Calculated properties

The (001) surface of MgZrSb (space group I4/mmm) (22.1 Å film) was studied in PET-OMat-S (machine-learned potential), where its surface energy γ equals 0.5 J m⁻².